## Sr$_{6}$AsP$_{2}$N [P2$_{1}$/c, no. 14]
r2SCAN+rVV10 results
⟨V$_{Bader}$⟩(Sr): 21.9 Å^3
⟨V$_{Bader}$⟩(As): 44.8 Å^3
⟨V$_{Bader}$⟩(P): 47.4 Å^3
⟨V$_{Bader}$⟩(N): 24.0 Å^3